Calculated properties

compound & space group & system & method & remark & result \\
\hline
GaBiIn2S6 & Cm & - & r2SCAN+D3(BJ) & doubtful: the cell and its end members may not have kept one structure & E$_{mix}$ (ref. BiInS$_{3}$ and GaInS$_{3}$, both Cmc21) 84.44 meV per atom \\
NiAuSn & #139 & +0.75% uniaxial strain parallel to [100] & SevenNet-0 (machine-learned potential) & without LO-TO splitting & highest Γ-point phonon frequency 179 cm⁻¹ \\
TaV & #129 & 2:2 superlattice & PBEsol & - & bulk resistivity at room temperature 28.1 μΩ-cm \\
VMo$_{6}$ & #166 & - & PET-OMat-S (machine-learned potential) & - & average volume per atom 15.4 Å³/atom \\